DFT results

## BaZn2F7 (P21/c)
r2SCAN results
volume per atom: 13.1 A^3/atom